Within PBEsol, ZnInAsSe (R3m) is found to have a lowest optical phonon at the zone centre (negative if imaginary) of 44.65 cm⁻¹.
Pd4Au3In2 (C2/m) was studied in SevenNet-l3i5 (machine-learned potential), where its lowest optical phonon at the zone centre (negative if imaginary) equals 43.02 cm⁻¹.